rev-vdW-DF2 run on the reaction Ru(cymene)(tmm)(g) + 28 H2O(g) → Ru(s) + 14 CO2(g) + 38 H2(g), cymene: p-cymene, tmm: trimethylenemethane (remark: this method missed its lab check, putting depositions too far uphill) finished: E_elec(products) − E_elec(reactants) = 13.39 eV, Gibbs reaction energy at 200 °C, all gases at 1 bar each = -5.12 eV, Gibbs reaction energy at 300 °C, all gases at 1 bar each = -7.57 eV, Gibbs reaction energy at 400 °C, all gases at 1 bar each = -10.13 eV
RPBE//rev-vdW-DF2 run on reaction MoH2Cp2(g) + 5/6 (CH3)3CNH2(g) → Mo(s) + 7/3 cyclo[CH2CH2CH2CHCH](g) + 5/6 CH3CN(g) (remark: this method missed its lab check, putting depositions too far uphill) finished: E_elec(products) − E_elec(reactants) = -0.45 eV, Gibbs reaction energy at 200 °C, all gases at 1 bar each = -1.50 eV, Gibbs reaction energy at 300 °C, all gases at 1 bar each = -1.73 eV, Gibbs reaction energy at 400 °C, all gases at 1 bar each = -1.96 eV
rev-vdW-DF2 run on reaction Rh(acac)(CO)2(g) + 3 O2(g) → Rh(s) + 3 CO2(g) + 4 CO(g) + 7/2 H2(g), acac: acetylacetonate (remark: this method missed its lab check, putting depositions too far uphill) finished: E_elec(products) − E_elec(reactants) = -7.33 eV, Gibbs reaction energy at 200 °C, all gases at 1 bar each = -12.27 eV, Gibbs reaction energy at 300 °C, all gases at 1 bar each = -13.12 eV, Gibbs reaction energy at 400 °C, all gases at 1 bar each = -13.98 eV